| Crystal | System | Functional | Remark | Bader charge of N (ground state) [e] | Bader charge of N (with the core hole, counting its charge) [e] | Adsorbate's gain of Bader electrons with the core hole (which overstates the charge transfer) |
|---|---|---|---|---|---|---|
| β-Si3N4(0001) surface with 6.0 NH2 and 6.0 NH groups per nm² | N atom (in C8H21N3Ta; bonded to 2 H and Ta) of the adsorbed product of the step N-Ta(NtBu)(NEt2)2* + NH3 → N-Ta(NtBu)(NH2)(NEt2)* + HNEt2 (earlier: Ta(NtBu)(NEt2)3 binds at N-H and loses NEt2 as HNEt2), adsorbed at a surface density of 0.67 × 10¹⁴ per cm² | r2SCAN on r2SCAN+rVV10 geometries | the product may have lower forms | -1.38 | -1.26 | 0.15 |